cubic yttrium oxide (Ia-3), substitutional Bi on the Y site, charge -1, spin 1/2, on the Y site with 6 O at a mean 2.28 Å, about C3 symmetry, nucleus: Y with 6 O at 2.24 to 2.34 Å, 3.74 Å from the atom with the most spin, mean of 3 alike
functional: r2SCAN on HSE06 geometries
remark: this charge is never the stable one; the isotropic part lacks core polarization
isotropic ⁸⁹Y hyperfine coupling a: 0.71 MHz
axial ⁸⁹Y hyperfine coupling b (A∥ = a + 2b): -0.67 MHz